With DFT (PBEsol), we obtain for Sn₂ZnO₃ (C2/m) a lowest optical-branch frequency at the BZ center (negative for an imaginary mode) of -167.5 cm^-1.

With DFT-LDA, we obtain for W₃Rh₅ (Amm2) a density of electronic states g(E) within roughly 0.2 eV on either side of the Fermi level of 0.805 states/eV per atom.